Calculated properties

| Crystal | Space group | System | Theory | Result |
|---|---|---|---|---|
| nickel | Fm-3m | Au solute atom at the (111) surface, unreconstructed stepped (332) surface, 11.3 Å wide terraces, close-packed B steps with triangular microfacets, one first-layer Ni at the terrace center replaced by Au every 7.3 Å parallel to the step | GGA-PBEsol | μ(Au) 0.0 μB |
| titanium carbide | Fm-3m | vacancy-assisted gold migration, substitutional on the C site, paired with V_C | r²SCAN | Au magnetic moment in the lowest-energy configuration 0.0 μB; defect-induced volume change upon relaxation, lowest-energy state 18.3 Å³; shortest Au-Ti distance in the lowest-energy state 2.43 angstrom; shortest Au-C distance in the lowest-energy state 3.05 angstrom |